Simulation summary

When Bi3Sc8SbS4 in Fmm2 is calculated with HSE06, the volume is 22.2 Å³ per atom.
We ran r2SCAN+SOC on the Ti-Zn-Ga compound TiZnGa in P-6m2 and found that its formation energy is -0.39 eV per atom.